Q: What does r²SCAN give for KSe2Ti (C2/c)?
A: The mean distance from the K site to its 8 nearest neighbours is 3.638 Å.